According to DFT (r2SCAN), a neutral Zr vacancy in ZrB2 in P6/mmm (removed Zr referred to the pure element) (remark: not checked against measurements) has a defect formation energy of 5.21 eV. At the PBEsol on rescaled r2SCAN geometries level, a neutral vacancy on the vanadium sublattice in N1 V1 in P-6m2, #187 (V chemical potential set to that of the pure element) (remark: not checked against measurements) shows a defect formation energy of 4.78 eV.